Formula, Symmetry, System, Method, Remark, Result
orthorhombic Hf3N2O3, "Cmcm, no. 63", -1.5% uniaxial strain parallel to [100], PBEsol, -, maximum distance from O to its first-shell neighbors 2.312 Å; mean strain normal to the load axis 0.527 %
orthorhombic LiTi3O4, "Cmmm, no. 65", external pressure of 10 GPa, r²SCAN, -, maximum distance from O to its first-shell neighbors 2.132 Å; ΔV/V_0 -4.300 %
orthorhombic ScTaO4, "Pnc2, no. 30", +0.8% uniaxial strain parallel to [001], PBEsol, -, maximum distance from O to its first-shell neighbors 2.154 Å; mean strain normal to the load axis -0.239 %
orthorhombic Ba3HfZr2O9, "Cmmm, no. 65", ε_biax = +0.5% in the (001) plane, PBE, -, maximum distance from O to its first-shell neighbors 2.133 Å; out-of-plane strain normal to (001) -0.265 %
orthorhombic Ba3Ti2SnO9, "Cmm2, no. 35", -1.2% uniaxial strain parallel to [010], r²SCAN, -, maximum distance from O to its first-shell neighbors 2.079 Å; mean strain normal to the load axis 0.347 %
orthorhombic IrMoO5, "Amm2, no. 38", ε_biax = -0.8% in the (001) plane, PBEsol, -, maximum distance from O to its first-shell neighbors 2.063 Å; out-of-plane strain normal to (001) 0.357 %
orthorhombic ScPb2NbO6, "Amm2, no. 38", -, r²SCAN, -, maximum distance from O to its first-shell neighbors 2.385 Å
orthorhombic HfZr3O8, "Pmm2, no. 25", -, PBEsol, -, maximum distance from O to its first-shell neighbors 2.594 Å
orthorhombic LaHfNO2, "I2_12_12_1, no. 24", -, r²SCAN, -, maximum distance from O to its first-shell neighbors 2.174 Å
monoclinic Hf3SiO8, "P2/m, no. 10", external pressure of 8 GPa, PBEsol, -, maximum distance from O to its first-shell neighbors 2.074 Å; ΔV/V_0 -3.194 %
NbRu3O8, Cmmm, +1% biaxial strain in the (100) plane, PBE, -, maximum distance from O to its first-shell neighbors 2.062 Å; out-of-plane strain normal to (100) -0.501 %
orthorhombic Mg3HgO4, "Cmmm, no. 65", ε_biax = -2.25% in the (100) plane, PBE, -, maximum distance from O to its first-shell neighbors 2.406 Å; out-of-plane strain normal to (100) 1.956 %
orthorhombic Pb3ZrTi2O9, "Cmmm, no. 65", external pressure of 4 GPa, r²SCAN, -, maximum distance from O to its first-shell neighbors 2.083 Å; ΔV/V_0 -2.218 %
SrTaNb2O6, Amm2, -, LDA, -, maximum distance from O to its first-shell neighbors 2.164 Å
rhombohedral BiAlO3, "R3m, no. 160", ε_biax = +1.5% in the (0001) plane, r²SCAN, doubtful, maximum distance from O to its first-shell neighbors 2.001 Å
CdSnO3, C2/m, -0.8% biaxial strain in the (100) plane, PBEsol, -, maximum distance from O to its first-shell neighbors 2.319 Å; out-of-plane strain normal to (100) 0.657 %
RuV3O8, Cmmm, -1.5% uniaxial strain along [001], PBE, doubtful, maximum distance from O to its first-shell neighbors 2.002 Å; mean strain normal to the load axis 0.432 %
orthorhombic TaNbW2O8, "Cmm2, no. 35", ε_biax = -2% in the (010) plane, r²SCAN, -, maximum distance from O to its first-shell neighbors 2.085 Å; out-of-plane strain normal to (010) 0.787 %
monoclinic SnSi2GeO8, "C2, no. 5", +1.2% uniaxial strain parallel to [010], PBEsol, -, maximum distance from O to its first-shell neighbors 1.745 Å; mean strain normal to the load axis -0.168 %
orthorhombic WVO4, "Cmmm, no. 65", ε_biax = -1% in the (010) plane, PBE, -, maximum distance from O to its first-shell neighbors 2.025 Å; out-of-plane strain normal to (010) 0.371 %
monoclinic GeSiO4, "P2_1/c, no. 14", +1% uniaxial strain parallel to [100], PBE, -, maximum distance from O to its first-shell neighbors 1.919 Å; mean strain normal to the load axis -0.253 %
orthorhombic WTiO4, "Cmmm, no. 65", ε_biax = +3% in the (010) plane, r²SCAN, -, maximum distance from O to its first-shell neighbors 2.034 Å; out-of-plane strain normal to (010) -1.362 %
triclinic In2PO5, "P-1, no. 2", ε_biax = -0.5% in the (001) plane, PBEsol, -, maximum distance from O to its first-shell neighbors 2.259 Å; out-of-plane strain normal to (001) 0.387 %
orthorhombic VAsO5, "Pmn2_1, no. 31", ε_biax = -2.25% in the (001) plane, PBE+D3(BJ), -, maximum distance from O to its first-shell neighbors 2.047 Å; out-of-plane strain normal to (001) 2.148 %